{"compound": "Co₂Al₅", "space_group": "P6₃/mmc, No. 194", "system": "Pt_Co (12-fold site), 1 in 8", "method": "PET-OMat-S (machine-learned potential)", "substitution energy [eV]": -0.86}
{"compound": "La8AsTe4S3", "space_group": "R-3m", "system": "Br substituting for S, 1 in 6", "method": "mBEEF", "substitution energy [eV]": 1.78}
{"compound": "SnSb₁₁", "space_group": "P3m1, No. 156", "system": "Bi_Sn, 1 in 4", "method": "PET-OMat-S (machine-learned potential)", "substitution energy [eV]": -0.09}
{"compound": "Mg3Y4Ga", "space_group": "P4/mmm", "system": "In substituting for Mg (next to 6 Mg and 8 Y), 1 in 12", "method": "r2SCAN", "substitution energy [eV]": -1.28}
{"compound": "GeSi₅C₅Sn", "space_group": "P3, No. 143", "system": "As_C (site 2 of 3), 1 in 30", "method": "HSE06", "remark": "doubtful: it includes the strain energy of another functional's geometry", "substitution energy [eV]": 2.81}
{"compound": "CuCrO₂", "space_group": "Cmcm, No. 63", "system": "Pb_Cu, 1 in 8", "method": "WC", "remark": "doubtful: it includes the strain energy of another functional's geometry", "substitution energy [eV]": 1.08}
{"compound": "IrCo₂Pt", "space_group": "P4/nmm, No. 129", "system": "Cu_Pt, 1 in 8", "method": "PET-OMat-S (machine-learned potential)", "substitution energy [eV]": 0.19}
{"compound": "Ti₂Ir₆B", "space_group": "Fm-3m, No. 225", "system": "Nb_Ti, 1 in 8", "method": "MACE-MPA-0 (machine-learned potential)", "substitution energy [eV]": 0.84}
{"compound": "Sc₅Ge₃", "space_group": "P6₃/mcm, No. 193", "system": "In_Sc (8-fold site), 1 in 20", "method": "PBEsol", "substitution energy [eV]": 1.64}
{"compound": "HfSn4SSe9", "system": "Cl substituting for Se (site 2 of 9) in a sheet, 1 in 18", "method": "PBEsol", "substitution energy [eV]": -1.30}
{"compound": "TiW₇", "space_group": "P4/mmm, No. 123", "system": "Hf_Ti, 1 in 4", "method": "PBEsol", "substitution energy [eV]": 0.59}
{"compound": "η-Ti₄Cu₂O", "system": "Cr_Ti (6-fold site), 1 in 16", "method": "r2SCAN+rVV10", "substitution energy [eV]": 1.27}